Computed values

rev-vdW-DF2 run on CH2CHCHC adsorbate on W(110) finished: shortest C-W distance (adsorbate C, surface W) = 2.03 Å, shortest H-W distance (adsorbate H, surface W) = 2.02 Å, longest C-C bond length in the adsorbate = 1.53 Å, maximum C-H bond length within the adsorbate = 1.16 Å